* tetragonal Sc$_{2}$Co$_{9}$Ga (space group P4/mmm): DFT-PBEsol net magnetic moment 0.91 μB/atom